At the MACE-MPA-0 (machine-learned potential) level, BiP2SnSr2 in P4mm shows a softest optical mode frequency at q = 0 (negative if unstable) of 11.00 cm⁻¹.